Simulation summary

According to DFT (r2SCAN), the (001) surface of UTcC2 (space group Pnma) (16.4 Å film) has a surface formation energy of 2.71 J/m^2.

At the r2SCAN+rVV10 level, WMo3S8 (space group P-6m2) shows a calculated width of the largest electronic gap close to EF of 0.975 eV and a calculated energy gap between occupied and unoccupied states of 0.975 eV.